Simulation summary

ThRhSi3(100) slab (space group I4mm), t_film = 8.5 Å | PBEsol | work function φ 3.93 eV
CaAgAs (space group P-62m) | PBEsol | formation enthalpy -0.81 eV atom⁻¹
Al4PAs2Sb (space group P3m1), neutral As vacancy (site 1 of 2), 32-atom cell | HSE06+D3(BJ) (remark: doubtful) | total spin moment per cell 0.500 μB | largest atomic spin magnetic moment 0.058 μB
TiTaAl4(100) slab (space group P2/m), t_film = 6.0 Å | LDA | mean NN distance 2.695 angstrom | film thickness t from the outermost nuclear positions 4.302 angstrom | shortest interatomic distance d_min 2.642 angstrom
B2 AgCd, neutral Ag monovacancy (V_Ag), 32-atom supercell | r2SCAN | density of states N(E) averaged over approximately E_F ± 0.4 eV 0.279 states/eV per atom
Mg5SSe3Te(100) slab (space group Imm2), t_film = 8.6 Å | PBE | E_vac − E_CBM 3.44 eV
TaSn2GeO8 (space group I-42m) | PBE (remark: doubtful: the cell and its end members may not have kept one structure) | mixing energy relative to Sn3GeO8 and Ta3GeO8 in the I-42m structure -29.76 meV/atom
tantalum disulphide (space group R-3m) | PBE+D3(BJ) | formation enthalpy -1.14 eV atom⁻¹; vs expt.: TaS2 (phase not stated): formation enthalpy -84.6 kcal/mol (298 K)